Calculated properties

crystal & system & functional & remark & result \\
\hline
hydroxylated α-Al2O3(0001), with 15.3 bridging OH per nm² & C atom (in C9H24HfN3; bonded to 2 H, N and C; one of 3 alike) of the adsorbed product of the step O-H* + Hf(NEtMe)4 → O-Hf(NEtMe)3* + HNEtMe, coverage 0.73 per nm² & r2SCAN ΔSCF on r2SCAN+rVV10 geometries & its lab check passed, but had no case like this; the product may have lower forms & C 1s binding energy (referenced to the vacuum level of the adsorbate-free surface, calibrated to one measured line) 289.26 eV \\
Si (Fd-3m) with As on 0.463% of the Si sites (2.3×10²⁰ cm⁻³) & periodic array of neutral dopants, at the undoped r2SCAN lattice, no spin-orbit coupling & TASK on r2SCAN geometries & the same calculation in HSE06 missed its lab check & calculated shift in band-gap energy when the undoped host is given as many electrons, balanced by a uniform positive background charge -0.005 eV; conductivity effective mass of the undoped host with an equal electron concentration in jellium 0.294 m_0; unscreened plasma frequency of the undoped host with the same number of electrons in a jellium background 1.04 eV \\